Calculated properties

compound  symmetry  functional  result
orthorhombic ZnBeTe₂  Pmn2₁, orthorhombic  r2SCAN+rVV10  Zn-site Vzz -0.63 ×10²¹ V/m²; Zn-site field-gradient asymmetry parameter 0.14; Zn NQCC (absolute value) 1.85 MHz; highest nuclear quadrupole resonance frequency of zinc 0.554 MHz; Be-site Vzz -0.034 ×10²¹ V/m²; Be-site field-gradient asymmetry parameter 0.59
rhombohedral Bi₅Al₃Cl₁₂  R3̄c, rhombohedral  r2SCAN+rVV10  Al-site Vzz 0.73 ×10²¹ V/m²; Al-site field-gradient asymmetry parameter 0.66; Al NQCC (absolute value) 2.60 MHz; highest nuclear quadrupole resonance frequency of aluminum 0.729 MHz
Ni2PtF8  C2/m  r2SCAN+U  Ni-site Vzz 2.87 ×10²¹ V/m²; Ni-site field-gradient asymmetry parameter 0.99; Ni NQCC (absolute value) 11.2 MHz; highest nuclear quadrupole resonance frequency of nickel 6.47 MHz
tetragonal Sc₂RuAl₄Ge₂  I4/mmm, tetragonal  r2SCAN  Ge-site Vzz -1.22 ×10²¹ V/m²; Ge-site field-gradient asymmetry parameter 0.00; Ge NQCC (absolute value) 5.78 MHz; highest nuclear quadrupole resonance frequency of germanium 0.964 MHz